First-principles data

| compound | space group | case | method | remark | result | experimental value |
|---|---|---|---|---|---|---|
| Na6Si2Se7 | C2/c | - | r2SCAN | - | density 3.21 g/cm³; energy above competing phases -6 meV/atom; cohesive energy 3.33 eV/atom | Na6Si2Se7 (monoclinic): density = 3.24 g/cm³ |
| SnAg2Te3 | Imm2 | - | r2SCAN+rVV10 | - | shear modulus 12 GPa; Young's modulus 32 GPa | - |
| SnPtGd | P-62m | - | r2SCAN | - | bulk modulus 116 GPa | - |
| Te2O5 | P21 | (001) surface | r2SCAN+rVV10 | - | surface energy 0.71 J/m2 | - |
| AlHg2AgSe4 | I-42m | - | HSE06+D3 | - | calculated band gap 1.06 eV | - |
| La5Cu6 | Cmmm | - | r2SCAN | the magnetic order is undecided | net magnetic moment 0.09 μB/atom | - |
| FeNb2B2 | P4/mbm | (201) surface plane | r2SCAN | - | surface energy 3.01 J/m2 | - |
| In3LaS6 | P2_1/m | - | r2SCAN+rVV10 | - | shear modulus 29 GPa; Young's modulus 78 GPa | - |
| RhSbS | P2_13 | - | HSE06 | - | complexity factor of the holes in HSE06 5.9; hole mass in HSE06, in the lightest direction 0.39 mₑ; hole mass in HSE06, in the heaviest direction 0.39 mₑ; least vertical distance from the holes' band to the next, near its edge, in HSE06 0.26 eV; assured complexity factor of the holes in HSE06 5.9; assured density-of-states mass of the holes in HSE06 1.28 mₑ | - |
| AlCuTeS | Cc | - | HSE06+D3 | - | calculated least direct gap 2.48 eV; calculated band gap with spin-orbit coupling 2.43 eV; density 4.78 g/cm³; energy above competing phases 51 meV/atom | - |
| Ba4GeAs4 | P-43n | (110) surface plane | r2SCAN | - | surface energy 0.78 J/m2 | - |
| high-temperature BaGeO3 | - | (001) surface plane | the study of adsorption in HSE06+D4 (starting from r2SCAN's structures) | - | adsorption energy of OH by HSE06+D4 2.09 eV | - |
| Mo11W12CrO48 | Cmmm | - | r2SCAN+U | - | density 8.06 g/cm³; energy above competing phases 1 meV/atom | - |
| MoAl7La24O48 | Cm | - | HSE06 | the magnetic order is undecided | largest atomic moment 1.15 μB; magnetisation 0.03 T | - |
| τ-boride Co21Ti2B6 | - | - | r2SCAN | - | energy of the cheapest swap of two unlike atoms 0.48 eV | - |
| Zr2Sc6O | P-3m1 | - | r2SCAN | - | net magnetic moment 0.00 μB/atom | - |
| Cu2VO7As | Cm | - | r2SCAN+U | - | largest atomic moment 0.73 μB; magnetisation 0.00 T; lead of parallel spins over the best other order -6 meV per magnetic atom | - |
| Cd5SeS4 | R3m | N substituting for Se (NSe) | the study of a defect (r2SCAN+rVV10, against HSE06's band edges, with one trapped carrier's self-interaction removed) | - | defect's formation energy in mid-gap, under the growth that favours it 2.71 eV | - |
| Ti8C5 | R-3m | - | r2SCAN | - | shear modulus 122 GPa; Young's modulus 298 GPa | - |
| NiZnGe2O6 | C2/c | start: r²SCAN | spin-polarised G0W0@r2SCAN (with r2SCAN+U's spin-orbit coupling added) | - | band gap by G0W0 from r2SCAN with spin-orbit coupling 3.56 eV; splitting of the conduction edge between the spins by G0W0 from r2SCAN with spin-orbit coupling 0.00 eV; margin from the conduction edge up to the lowest empty d level by G0W0 from r2SCAN with spin-orbit coupling 1.53 eV | - |
| SnZnBaS4 | Fdd2 | - | r2SCAN | - | net magnetic moment 0.00 μB/atom | - |
| orthorhombic InAgS2 | - | - | r2SCAN+rVV10 | - | net magnetic moment 0.00 μB/atom | - |
| Ba2CaSb2 | P21/c | - | r2SCAN+rVV10 | - | density 4.49 g/cm³; energy above competing phases 14 meV/atom; cohesive energy 3.73 eV/atom | - |
| InPt2Sc | Fm-3m | - | r2SCAN | - | shear modulus 29 GPa; Young's modulus 83 GPa | - |
| BiLa2Te | I4_1/amd | - | PBEsol | - | density 7.51 g/cm³; energy above competing phases -3 meV/atom; states at Fermi level 0.49 per eV per atom | - |
| Hf5BN4 | I4/m | - | r2SCAN+rVV10 | - | net magnetic moment 0.00 μB/atom | - |
| BaAg2MnV2O8 | P-3 | - | r2SCAN+U | - | density 5.43 g/cm³; energy above competing phases 8 meV/atom | - |
| Zr3NiN3 | P4/mmm | - | r2SCAN | - | formation energy -1.66 eV/atom | - |
| Hg2As3Br | C2/c | - | r2SCAN+rVV10 | - | formation energy -0.21 eV/atom | - |
| Pd6KSe2 | P4/mmm | - | r2SCAN | - | volume 19.0 Å³/atom | - |
| VLi3O4 | Pmn2_1 | - | r2SCAN+rVV10 | - | net magnetic moment 0.00 μB/atom | - |
| Bi2Pb5S8 | P-3m1 | (0001) surface plane | r2SCAN+rVV10 | - | ionization energy 5.94 eV | - |